Crystal & Case & Method & Remark & Magnesium 2p3/2 core-electron binding energy shift (ΔCEBE) from the same level in the substrate [eV] \\
\hline
hydroxylated MgO(111), with 13.1 bridging OH per nm² & surface Mg atom (bonded to 5 O, and to O of the adsorbate; 1.1 Å below the adsorbate-free surface's top heavy atom; one of 3 alike) beside reacted atomic O (turned into HO2 (with OH from the slab, on Mg)), coverage 1.09 per nm² & PBEsol ΔSCF on r²SCAN+rVV10 geometries & other products may be lower & 0.09 \\